BeZnCdS2Se (space group P2_1, No. 4); r2SCAN meta-GGA; direction-averaged optical dielectric constant 5.677; long-wavelength refractive index n∞ averaged over polarisation directions 2.383
ErNbAl4 (space group F-43m, No. 216); HSE06 hybrid DFT; magnetic moment per atom 0.50 Bohr magnetons per atom
MgZn4SSe4 (space group I-4m2, No. 119), uniaxial [001] strain of +2%; DFT-LDA; calculated band-gap energy 1.62 eV
titanium(IV) oxide(H); DFT-LDA (remark: doubtful: it includes the strain energy of another functional's geometry); formation energy -3.32 eV/atom; vs lab value: TiO2 (TiO2 type): formation enthalpy = -945 kJ/mol, or -3.26 eV/atom
Ag2Cd2In2TeSe5 (space group P1, No. 1); r2SCAN meta-GGA (remark: doubtful: the gap is so narrow that the bands may be inverted); conduction-band effective mass 0.06 m0
Sc2GeS4 (space group C2/m, No. 12); PET-MAD-S 1.6 (machine-learned potential) (remark: without LO-TO splitting); highest Γ-point phonon frequency 324 cm^-1
TaP2 (space group Immm); r2SCAN+rVV10; volume per atom 16.0 Å³ per atom
ZnHfO3 (space group R3c, No. 161); SG4; conduction-band effective mass 0.39 m0
CdHg4SeTe4 (space group R3m, No. 160), under biaxial strain of +4.5% in the (11-20) plane; SOGGA11; strain energy per atom 11.56 meV per atom; average in-plane stress (σxx + σyy)/2 (tensile > 0) 1.143 GPa
AsSeF (space group P2_1/m, No. 11); HSE06+D3(BJ) (remark: without LO-TO splitting); highest Γ-point phonon frequency 609 cm^-1
CaZnAgIn (space group F-43m, No. 216), lattice fixed to that of CaAuAgIn; HSE06 hybrid DFT; density of electronic states g(E) within roughly 0.2 eV on either side of the Fermi level 0.257 states/eV per atom; Fermi-surface average of vF 10.68 10⁵ m/s
CaAuF5 (space group P-1, No. 2), under biaxial strain of +0.5% in the (001) plane; r2SCAN meta-GGA; calculated lowest direct band-gap energy E_dir 3.016 eV